Computed values

* tetragonal Sc<sub>2</sub>MgZn<sub>2</sub> in P4/mbm: r2SCAN reflectance (450 nm) 48 %, reflectance (550 nm) 67 %, reflectance (633 nm) 57 %, reflectance (650 nm) 55 %
* rhombohedral FrIO<sub>3</sub> in R3m: HSE06 computed band gap 4.43 eV
* orthorhombic Ni<sub>2</sub>GeP in Pnma: r2SCAN states at the Fermi level per eV per atom of its element (Ni 3d) 0.30, states at the Fermi level per eV per atom of its element (Ge 4s) 0.037, states at the Fermi level per eV per atom of its element (Ge 4p) 0.22, states at the Fermi level per eV per atom of its element (P 3p) 0.22
* tetragonal ScCu<sub>2</sub> in I4/mmm: r2SCAN resistivity times mean free path along worst axis 16.0 ×10⁻¹⁶ Ω m²
* cubic Fr<sub>4</sub>Br<sub>3</sub>Cl in Pm-3m: r²SCAN+rVV10 electrons per atom (filled shells, Br 4p) 5.8, band centre from the valence band top (filled shells, Br 4p) -0.33 eV, electrons per atom (filled shells, Cl 3p) 5.8, band centre from the valence band top (filled shells, Cl 3p) -0.43 eV
* BaSeF in C2/m: r²SCAN+rVV10 mean electron mass 2.20 electron masses
* trigonal TlLaSnBr<sub>6</sub> in P-31c: r²SCAN+rVV10 field gradient Vzz (Tl) 2.60 ×10²¹ V/m², field gradient's asymmetry (Tl) 0.00, field gradient Vzz (La) 1.74 ×10²¹ V/m², field gradient's asymmetry (La) 0.00, quadrupole coupling size (La) 8.68 MHz, highest NQR line (La) 1.86 MHz
* Sc5Zr4 in I4/mmm: r2SCAN mean Bader basin volume (Sc) 16.2 Å³, mean Bader basin volume (Zr) 33.7 Å³